According to ωB97X-D3(BJ), the prereaction complex for gas-phase formation of Mo(OOH)F$_{4}$ and HF from MoF$_{5}$ and H$_{2}$O$_{2}$ by protonolysis (spin multiplicity 2) has an entropy at 298 K and 1 bar relative to the separated reactants of -164.8 J/(mol K), a total Hirshfeld charge on the first reactant's atoms of -0.17 e and a net spin population on the first reactant's atoms of 0.98.
At the ωB97X-D3(BJ) level, the reactant complex of the gas-phase addition MoO2Cl2 + SiH3N(CH3)2 → MoO(N(CH3)2)(SiH3O)Cl2 (spin singlet) shows an entropy at 298 K and 1 bar relative to the separated reactants of -197.1 J/(mol K) and a total Hirshfeld charge on the first reactant's atoms of -0.20 e.
At the ωB97X-D3(BJ) level, an intermediate minimum on the potential energy surface for the gas-phase ligand exchange RhF$_{6}$ + SiH$_{2}$I$_{2}$ → RhF$_{5}$I + SiH$_{2}$FI (quartet, whose only reacting bonds are the old Rh-F and the new Si-F) shows an entropy at 298 K and 1 bar relative to the separated reactants of -126.8 J/(mol K), a F-I distance (shorter additional bond between the two reactants) of 2.44 Å, a F-I Mayer bond order (shorter additional bond between the two reactants) of 0.28, a F-I distance (longer additional bond between the two reactants) of 2.45 Å, a F-I Mayer bond order (longer additional bond between the two reactants) of 0.27 and a total Hirshfeld charge on the first reactant's atoms of -0.68 e.
According to ωB97X-D3(BJ), an intermediate of the gas-phase ligand exchange Ru(CH3)Cp(CO)2 + AlCl3 → Ru(CH3)Cl(CO)2 + AlCpCl2 (S = 0, new bonds formed and old bonds not yet broken) has an entropy at 298 K and 1 bar relative to the separated reactants of -175.2 J/(mol K), a Ru-Cl distance (additional bond between the two reactants) of 2.51 Å, a Ru-Cl Mayer bond order (additional bond between the two reactants) of 0.41 and a total Hirshfeld charge on the first reactant's atoms of 0.09 e.
At the ωB97X-D3(BJ) level, the reactant complex of the gas-phase oxidative addition Ir(acac)(cod) + N2H4 → Ir(acac)(NH2)2(cod) (singlet; acac: acetylacetonate, cod: 1,5-cyclooctadiene) shows an entropy at 298 K and 1 bar relative to the separated reactants of -163.1 J/(mol K) and a total Hirshfeld charge on the first reactant's atoms of -0.18 e.
At the ωB97X-D3(BJ) level, the product complex of the gas-phase ligand exchange PtH(MeCp)(CH3)2 + AlH3 → PtH2(MeCp)(CH3) + AlH2(CH3) (singlet) shows an entropy at 298 K and 1 bar relative to the separated reactants of -157.7 J/(mol K), a Pt-Al distance (additional bond between the two reactants) of 2.80 Å, a Pt-Al Mayer bond order (additional bond between the two reactants) of 0.31 and a total Hirshfeld charge on the first reactant's atoms of 0.12 e.
At the ωB97X-D3(BJ) level, an intermediate of the gas-phase ligand exchange Ru(acac)2(CO)2 + BH3 → RuH(acac)(CO)2 + BH2OC(CH3)(CHC(CH3)(O)) (singlet, with both the old and the new bonds; acac: acetylacetonate) shows an entropy at 298 K and 1 bar relative to the separated reactants of -158.6 J/(mol K), a Ru-B distance (additional bond between the two reactants) of 2.58 Å, a Ru-B Mayer bond order (additional bond between the two reactants) of 0.25 and a total Hirshfeld charge on the first reactant's atoms of 0.22 e.
At the ωB97X-D3(BJ) level, the product adduct Ta(N(CH$_{3}$)$_{2}$)4(OOH)···HN(CH$_{3}$)$_{2}$ of the gas-phase protolysis of Ta(N(CH$_{3}$)$_{2}$)5 by H$_{2}$O$_{2}$ (spin singlet) shows an entropy at 298 K and 1 bar relative to the separated reactants of -185.8 J/(mol K) and a total Hirshfeld charge on the first reactant's atoms of 0.13 e.
According to ωB97X-D3(BJ), the product complex of the gas-phase abstraction Ir(Me-amd)(CO)2 + NH2 → Ir(CH3NC(CH3)NCH2)(CO)2 + NH3 (doublet; Me-amd: N,N'-dimethylacetamidinate) has an entropy at 298 K and 1 bar relative to the separated reactants of -171.2 J/(mol K), a Ir-N distance (additional bond between the two reactants) of 2.18 Å, a Ir-N Mayer bond order (additional bond between the two reactants) of 0.48, a total Hirshfeld charge on the first reactant's atoms of -0.14 e and a net spin population on the first reactant's atoms of 0.97.
According to ωB97X-D3(BJ), the prereaction complex for gas-phase formation of Mo(NH$_{2}$)$_{4}$Cl and HCl from Mo(NH$_{2}$)$_{3}$Cl$_{2}$ and NH$_{3}$ by protonolysis (spin multiplicity 2) has an entropy at 298 K and 1 bar relative to the separated reactants of -138.7 J/(mol K), a total Hirshfeld charge on the first reactant's atoms of -0.18 e and a net spin population on the first reactant's atoms of 1.00.
According to ωB97X-D3(BJ), the pre-reactive complex for gas-phase ligand exchange between SiHCl$_{2}$CH$_{3}$ and Al(CH$_{3}$)$_{3}$ to form SiCl$_{2}$(CH$_{3}$)$_{2}$ and AlH(CH$_{3}$)$_{2}$ (spin singlet) has an entropy at 298 K and 1 bar relative to the separated reactants of -161.4 J/(mol K), a Cl-Al distance (additional bond between the two reactants) of 2.63 Å, a Cl-Al Mayer bond order (additional bond between the two reactants) of 0.25 and a total Hirshfeld charge on the first reactant's atoms of 0.21 e.
According to ωB97X-D3(BJ) (ωB97X-V for some structures), the product-side complex on the gas-phase ligand-exchange pathway from WH(O)F$_{3}$ + AlH$_{3}$ to WH$_{2}$(O)F$_{2}$ + AlH$_{2}$F (spin singlet) has an entropy at 298 K and 1 bar relative to the separated reactants of -142.7 J/(mol K).